SrIrZnGa₂ (P4/mmm) by r²SCAN -> elastic stiffness C11 229 GPa, elastic stiffness C12 22.5 GPa, elastic stiffness C13 14.3 GPa, elastic stiffness C33 207 GPa, elastic stiffness C44 9.5 GPa, elastic stiffness C66 11.3 GPa